Relaxed structures from a DFT study of these cases:
- bulk polar (Pca21) Hf0.5Zr0.5O2; ordered alloy, stress-free
- bulk fcc Ir; stress-free
- a shorted capacitor of polar (Pca21) Hf0.5Zr0.5O2 (111) between Ir(111) electrodes; 10 cation planes thick, ordered alloy, fcc Ir strained to fit the film, abrupt single-domain model

They can include metastable forms, forms that only their symmetry keeps from distorting, and reference structures, such as a clean host or a free molecule. Many lattices were held, and may come from another functional. Learned potentials proposed many of the starting structures, and made any amorphous part.

A periodic stack of film and electrode (20 Hf, 35 Ir, 80 O and 20 Zr atoms), relaxed in r2SCAN+rVV10 with its third lattice vector free:
155
Lattice="-3.4862 6.227 0 -7.2698 0 0 1.004 0.6602 41.0587" pbc="T T T"
Hf -8.966 3.24 0.146
O -3.442 2.01 0.477
O -6.986 3.068 0.946
O -9.074 5.329 0.883
O -0.67 0.419 1.608
O -4.598 3.759 1.873
O -6.836 6.211 2.017
O -1.878 3.212 2.264
O -5.485 1.172 2.714
Hf -3.553 2.028 2.7
Zr -7.286 2.103 2.822
Zr -8.678 5.267 2.94
Hf -5.172 5.354 3.02
O -6.932 4.115 3.467
O -1.765 1.199 3.748
O -3.239 5.129 3.824
O -4.111 2.539 4.584
O -8.084 5.849 4.909
O -6.841 2.12 5.015
O -5.358 5.334 5.162
O -1.703 3.302 5.623
Hf -7.021 4.146 5.676
Zr -3.513 4.222 5.778
Zr -1.415 1.17 5.861
Hf -5.171 1.256 5.967
O -10.439 6.234 6.396
O -5.234 3.339 6.709
O -3.225 1.02 6.781
O -7.589 4.642 7.558
O -0.823 1.743 7.844
O -3.05 4.242 7.96
O -5.36 1.226 8.098
O -5.188 5.419 8.585
Hf -3.243 6.271 8.617
Zr -6.999 6.343 8.727
Zr -4.899 3.293 8.821
Hf -8.655 3.373 8.921
O -3.174 2.128 9.35
O -6.71 3.124 9.734
O -8.724 5.463 9.661
O -0.32 0.535 10.504
O -4.309 3.861 10.799
O -6.537 6.361 10.912
O -1.577 3.345 11.051
O -5.188 1.311 11.539
Hf -3.243 2.162 11.571
Zr -6.999 2.232 11.68
Zr -8.386 5.411 11.77
Hf -4.872 5.492 11.873
O -6.66 4.246 12.3
O -1.454 1.354 12.613
O -2.927 5.245 12.686
O -3.806 2.654 13.457
O -7.794 5.98 13.751
O -6.537 2.253 13.865
O -5.063 5.464 14.003
O -8.675 3.429 14.491
Hf -6.729 4.281 14.523
Zr -3.216 4.35 14.634
Zr -1.116 1.303 14.723
Hf -4.872 1.384 14.825
O -10.146 6.364 15.254
O -2.927 1.139 15.638
O -4.941 3.472 15.566
O -7.293 4.773 16.408
O -0.524 1.871 16.704
O -2.754 4.37 16.816
O -5.063 1.356 16.955
O -4.89 5.548 17.441
Hf -10.215 6.398 17.473
Zr -6.701 6.47 17.583
Zr -4.603 3.421 17.678
Hf -8.359 3.502 17.779
O -2.875 2.257 18.208
O -8.429 5.59 18.513
O -6.414 3.262 18.591
O -0.026 0.664 19.363
O -4.002 3.999 19.654
O -6.236 6.487 19.76
O -1.28 3.473 19.912
O -4.89 1.45 20.354
Hf -2.95 2.288 20.427
Zr -6.704 2.356 20.538
Zr -8.09 5.551 20.621
Hf -4.573 5.625 20.724
O -6.357 4.372 21.155
O -1.169 1.481 21.476
O -2.626 5.392 21.552
O -3.538 2.798 22.31
O -7.453 6.164 22.55
O -6.234 2.346 22.704
O -4.753 5.598 22.868
O -8.377 3.555 23.327
Hf -6.432 4.406 23.339
Zr -2.94 4.458 23.475
Zr -0.802 1.418 23.578
Hf -4.554 1.5 23.714
O -9.789 6.476 24.141
O -4.706 3.599 24.435
O -2.603 1.381 24.527
O -7.123 5.084 25.102
O -7.338 2.068 25.496
O -2.532 4.453 25.625
O -4.721 1.528 25.893
O -4.551 5.8 26.144
Hf -9.935 6.539 26.317
Zr -4.256 3.547 26.537
Hf -8.075 3.643 26.473
Zr -6.418 6.531 26.479
O -2.394 2.4 27.072
O -6.172 3.977 27.182
O -8.255 5.639 27.233
Ir -1.81 2.796 29.11
Ir 0.249 1.027 29.184
Ir -6.381 3.725 29.218
Ir -3.81 4.63 29.233
Ir -4.391 1.948 29.271
Ir -8.45 5.531 29.255
Ir -5.824 6.406 29.293
Ir -5.48 0.752 31.419
Ir -7.497 2.544 31.353
Ir -4.874 3.44 31.428
Ir -2.248 4.304 31.383
Ir -6.92 5.201 31.413
Ir -2.843 1.656 31.456
Ir -4.283 6.117 31.459
Ir -1.286 1.376 33.644
Ir -5.948 2.258 33.631
Ir -3.321 3.159 33.64
Ir -7.978 4.038 33.63
Ir -5.354 4.926 33.648
Ir -2.745 5.817 33.644
Ir -7.389 6.708 33.631
Ir -4.385 1.983 35.781
Ir -8.458 5.525 35.849
Ir 0.239 1.078 35.869
Ir -1.759 2.877 35.889
Ir -6.442 3.741 35.86
Ir -3.793 4.65 35.873
Ir -5.843 6.419 35.868
Ir -5.434 0.829 37.961
Ir -2.865 1.688 38.012
Ir -4.839 3.451 37.991
Ir -6.905 5.24 37.99
Ir -0.209 2.547 38.065
Ir -2.28 4.375 38.098
Ir -4.323 6.126 38.118
O -6.9 5.158 39.968
O -0.07 2.318 40.115
O -2.318 4.811 40.211
O -4.495 6.012 40.465
O -4.644 1.84 40.565
Hf -2.539 6.855 40.804
Zr -2.909 0.663 40.96
Zr -4.191 3.832 40.952
